With MS-B86bl, we obtain for the (100) surface plane of Sc3AuO6 (space group #2) (6.4 Å thick film) an electron affinity (EA) of 3.1 eV.

With LDA, we obtain for Pb substituting for In (site 3 of 6) in In6AsSb5 (space group P1) (1 in 18) a computed HOMO-LUMO energy gap ΔE_HL of 0.000 eV.